Simulation summary

| Formula | Symmetry | System | Functional | Remark | Result |
|---|---|---|---|---|---|
| orthorhombic LiNbSO | No. 25 | - | MACE-MPA-0 (machine-learned potential) | - | lowest ω_opt(Γ) (< 0 if imaginary) 152.3 1/cm |
| tetragonal CdSnO₂ | No. 129 | - | DFT (PBE) | - | electronic density of states near the Fermi level (within about 0.2 eV) 0.186 states/eV per atom |
| cubic TaAl₂ | No. 225 | - | DFT (PBE) | without LO-TO splitting | top zone-centre optical mode 262 1/cm |
| tetragonal Zr₂PbSiO₈ | No. 119 | +2.4% uniaxial strain along [001] | PET-MAD-S 1.6 (machine-learned potential) | - | strain energy per atom 7.195 meV per atom; uniaxial tensile stress (negative in compression) 7.622 GPa |
| IrNi3Si4 | Pmc21 | - | SevenNet-l3i5 (machine-learned potential) | - | lowest ω_opt(Γ) (< 0 if imaginary) 66.98 1/cm |
| monoclinic AsAl₂BN₄ | No. 8 | - | PBE+D3(BJ) | - | density ρ 4.306 g/cm3; mean nearest-neighbour distance 1.762 Å; unit-cell parameter a 10.91 Å; cell parameter along the b axis 2.841 Å; c 4.885 Å; conventional unit-cell parameter β 94.84 degrees |
| monoclinic Cd₆Se₅Te | No. 8 | -0.8% biaxial strain in the (100) plane | bond-order (force field) | - | cell volume per atom 28.3 Å³/atom |
| orthorhombic ordered GaP₀.₂₅As₀.₇₅ | No. 25 | - | DFT (r2SCAN) | - | cell volume per atom 22.1 Å³/atom |
| tetragonal MgSnS₂ | No. 99 | - | DFT (PBE) | - | average electron effective mass 0.36 m0 |
| trigonal SnHf₃O₈ | No. 156 | - | DFT (PBEsol) | - | hole effective mass (harmonic mean over directions) 1.701 m0 |
| Pb3ZrPtS7 | I4mm | - | DFT (r2SCAN) | doubtful: it includes the strain energy of another functional's geometry | formation energy -0.64 eV/atom |
| cubic PdFe | No. 221 | - | DFT (r2SCAN) | not the ground state | cell volume per atom 14.1 Å³/atom |